First-principles data

- C3Ta2V (I4/mmm): PET-OMat-S (machine-learned potential) lowest optical phonon frequency at Γ (imaginary shown as negative) 129.1 cm^-1
- Ga2N7Sc5 (R-3m), (0001)-plane biaxial strain: +0.5%: GGA-PBE a-axis length 3.182 angstrom, length of lattice vector c 53.23 angstrom, density 4.934 g/cm^3, nearest-neighbor distance averaged over all atoms 2.223 angstrom, shortest N nearest-neighbour distance 2.192 angstrom, longest N bond length in the first coordination shell 2.257 angstrom